Simulation summary

Crystal, Space group, Case, Method, Remark, Result
BaCr2Al2O7, Cmcm, -, PBE+U, -, length of lattice vector a 14.48 angstrom; b-axis length 8.056 angstrom; cell length c 5.380 angstrom
ScTaO4 (scandium orthotantalate), P21/c, -, SevenNet-0 (machine-learned potential), -, bulk modulus B 166 GPa
WReO6, P4/mmm, -, PBEsol, -, average volume per atom 13 Å3/atom
ZrN (zirconium(III) nitride), P63/mmc, under biaxial strain of -3% in the (0001) plane, PET-OMAD-S (machine-learned potential), -, min. optical phonon freq. at Γ (imag. as negative) 184.8 cm^-1
Na2MoO3, C2/m, -, PET-OMat-S (machine-learned potential), doubtful: it relaxed to a cell whose proportions differ from the given one's by over 8%, min. optical phonon freq. at Γ (imag. as negative) -425.6 cm^-1
ordered HgS0.5Te0.5, P3m1, -, LDA, -, min. optical phonon freq. at Γ (imag. as negative) 14.44 cm^-1
Heusler LiAg2In, Fm-3m, -, r2SCAN, -, DOS within ~0.2 eV of E_F 0.266 states/eV per atom; avg. Fermi velocity v_F 13.05 10⁵ m/s
TiReS2Se2, P-6m2, under biaxial strain of -2.25% in the (0001) plane, PBE+D3(BJ), -, DOS within ~0.2 eV of E_F 0.824 states/eV per atom; DOS spin polarization near E_F 6.67 %; strain energy per atom 7.904 meV/atom; average in-plane stress (tensile positive) -2.558 GPa